compound, symmetry, method, remark, result
MgHgSn2As3P, P1, DFT (r2SCAN), -, hole mass (harmonic mean over directions) 0.107 m_e; highest zone-centre vibration of the computed cell 342.7 cm⁻¹; energy of mixing from MgHgSn2As4 and MgHgSn2P4 in the I-4 structure 1.523 meV/atom
Cs2ThAu2Se4, C2/m, DFT (r2SCAN), doubtful, hole mass (harmonic mean over directions) 0.622 m_e
MgCdZnTe2Se, C2, OFR2, -, hole mass (harmonic mean over directions) 0.313 m_e; energy of mixing from MgCdZnSe3 and MgCdZnTe3 in the Imm2 structure 16.15 meV/atom
Tl2AgIrCl6, P-3m1, WC, -, hole mass (harmonic mean over directions) 2.186 m_e
Cu2CdSiTe3Se, Cm, DFT (PBEsol), doubtful: the gap is so narrow that the bands may be inverted, hole mass (harmonic mean over directions) 0.128 m_e
BiSbSSe2, Cm, GAM, -, hole mass (harmonic mean over directions) 0.508 m_e
CaAl2Ge2O8, P-3, DFT (PBEsol), doubtful, hole mass (harmonic mean over directions) 5.040 m_e
Cu2ZnSiSe2Te2, Fmm2, SCAN, -, hole mass (harmonic mean over directions) 0.199 m_e